First-principles data

We ran HSE06 on NH2-for-S substitution in a suspended 2H-MoS2 monolayer (remark: not checked against measurements) and found that its formation energy when neutral (from N2 gas, H2 gas and α-S) is 1.45 eV.
We ran r2SCAN+rVV10 on a vacancy of W in free-standing monolayer 2H-WS2 (remark: depends on the cell's size; not checked against measurements) and found that its formation energy when neutral (from bcc W) is 6.78 eV, its formation energy when neutral (W-rich) is 6.78 eV and its formation energy when neutral (S-rich) is 4.23 eV.